| Crystal | Space group | System | observed | Method | Result |
|---|---|---|---|---|---|
| Cd2Re2O7 | Fd-3m | - | - | revPBE+D3 | net spin moment 0.00 μB per atom |
| alpha-Sb5O7I | - | - | - | optB86b-vdW | length of lattice vector a 6.795 angstrom; lattice parameter b 12.629 angstrom; unit-cell edge length c 13.462 angstrom; unit cell parameter beta 121.28 ° |
| Li2WO4-I | - | - | formation enthalpy -1603.7 kJ/mol (hexagonal, 298 K) | hybrid DFT (HSE06) | ΔE_f -2.29 eV per atom |
| BaSn2S5 | Pccn | on the r2SCAN+rVV10 structure | - | hybrid DFT (HSE06) | computed direct band gap 2.56 eV |